First-principles data

Compound  Case  Method  Remark  Result
amorphous SiO2 with 4.1 Si-CH3 per nm²  C atom (in a molecule with no bond to the surface; bonded to 3 F and C) of intact adsorbed CF3COOH, coverage 0.69 per nm²  PBEsol ΔSCF on r2SCAN+rVV10 geometries  its lab check passed, but had no case like this; one small patch, and a learned potential made the glass  C 1s core-electron binding energy (CEBE) from the adsorbate-free substrate's vacuum level on a scale anchored to one measured line 297.53 eV
H/Ru(0001) (1 ML, fcc hollow)  C atom (in C2H5O; bonded to 2 H, O and C) of reacted MeCHO (turned into C2H5O (with H from the slab, on Ru)), surface coverage 0.99 nm⁻²  PBEsol ΔSCF on r2SCAN+rVV10 geometries  other products may be lower  C 1s core-level binding energy relative to EF (calibrated against one experimental peak) 286.04 eV